Simulation summary

K4V2O7 (C2/m) / r2SCAN shifted to the HSE06 gap / long-wavelength refractive index 1.75 / electronic contribution to the dielectric constant 3.08 / index of refraction n for 589 nm light 1.79 / Δn (long-wavelength limit) 0.107 / 589 nm birefringence 0.112 / Abbe number (ν$_{d}$) 29
orthorhombic SnMnBaS$_{4}$ (Fdd2) / r2SCAN+rVV10 shifted to the HSE06 gap / long-wavelength refractive index 2.22 / electronic contribution to the dielectric constant 4.93 / index of refraction n for 589 nm light 2.33 / Δn (long-wavelength limit) 0.149 / 589 nm birefringence 0.188 / Abbe number (ν$_{d}$) 14
monoclinic Zn$_{4}$(C$_{2}$O$_{4}$)(PO$_{4}$)$_{2}$·2H$_{2}$O (P2$_{1}$/c) / r2SCAN+rVV10 shifted to the HSE06 gap / long-wavelength refractive index 1.67 / electronic contribution to the dielectric constant 2.78 / index of refraction n for 589 nm light 1.68 / Δn (long-wavelength limit) 0.082 / 589 nm birefringence 0.087 / Abbe number (ν$_{d}$) 65
orthorhombic BeNaN (Cmce) / r2SCAN shifted to the HSE06 gap / long-wavelength refractive index 1.96 / electronic contribution to the dielectric constant 3.84 / index of refraction n for 589 nm light 2.04 / Δn (long-wavelength limit) 0.012 / 589 nm birefringence 0.017 / photon energy hν at the 1 per micron onset of direct absorption 2.65 eV